DFT results

formula; case; theory; remark; log10 of the relative uptake rate on Cu(111) versus SiOCH at 250 °C; log10 of the relative uptake rate on Cu(111) versus SiOCH at 350 °C
bare Cu(111) surface versus a methylated amorphous SiO2 surface used to model SiOCH, with 2.8 Si-CH3 and 1.4 OH per nm²; "initial uptake of bis(ethylcyclopentadienyl)ruthenium after the inhibitor bis(dimethylamino)dimethylsilane (100 Pa; a full layer wherever it stays), under 10 Pa of precursor"; transition-state theory on r²SCAN+rVV10 (no better than guessing on published processes); "this method missed its lab check on sticking probabilities; first steps on ideal surfaces, not a film's selectivity; one patch of a glass that a learned potential made; the slab may have a lower form; this approach missed its lab check on selectivity; uptake on Cu(111) may be too high; uptake on SiOCH may be too high"; 19.9; 16.1